First-principles data

[rev-vdW-DF2] surface reaction IrCl(CO)3* + Zn* ⟶ Ir(CO)3* + ZnCl* on the Ir(111) slab: Ir-Cl separation at the saddle point for the dissociating bond = 3.26 Å, Cl–Zn distance in the transition state, forming bond = 2.80 Å, magnitude of the TS imaginary frequency with the slab atoms held fixed = 26 cm^-1, Q_ads^TS (Bader, net) = -0.17 e
[rev-vdW-DF2] the reaction IrCl2* → IrCl* + Cl* on Si-terminated IrSi(011) (axes b < a < c) (remark: the saddle has no imaginary mode on a rigid slab): Ir-Cl separation at the saddle point for the dissociating bond = 2.59 Å, Q_ads^TS (Bader, net) = -1.30 e, zero-point energy correction to the forward activation energy = -0.01 eV